zirconium disilicide (Cmcm), Ar trapped at a vacancy of Si, lowest-energy Si site, Ar coordinated by 12 Si and 4 Zr
functional: PBEsol on rescaled r2SCAN geometries
remark: not checked against measurements; includes the vacancy's move to another kind of site
binding energy of interstitial argon to the vacancy excluding ZPE (positive for attraction): 3.82 eV
vacancy trap binding energy for the argon interstitial (attraction positive, r2SCAN ZPVE included): 3.83 eV

adsorbed CH3CHCH2 → adsorbed CH2CHCH2 + adsorbed H on θ-CuAl2(101) with Al/Cu termination
functional: rev-vdW-DF2
remark: this method missed its lab check
E_a from the adsorbed reactant: 0.70 eV
transition-state level on the energy profile, with the gas-phase reactant as zero: 0.28 eV